At the DFT (PBEsol) level, hexagonal Ti (P63/mmc, no. 194) (sheared along [-12-10] on (10-10), cell otherwise free to relax) (remark: in r2SCAN the structure is unstable, or nearly so, even before it's strained; sensitive to the electronic smearing) shows a true shear stress (at 1.4% shear strain) of 0.62 GPa, a true shear stress (at 3.5% shear strain) of 1.49 GPa, a true shear stress (at 7% shear strain) of 2.69 GPa, a true shear stress (at 8.8% shear strain) of 2.86 GPa, a true shear stress (at 10.5% shear strain) of 2.78 GPa and a true shear stress (at 14% shear strain) of 2.44 GPa. At the DFT (r2SCAN) level, cubic W (Im-3m, no. 229) (sheared along [11-1] on (112), cell otherwise free to relax) shows a true shear stress (at 21% shear strain) of 22.4 GPa, a true shear stress (at 24.5% shear strain) of 24.2 GPa and a true shear stress (at 28% shear strain) of 25.8 GPa.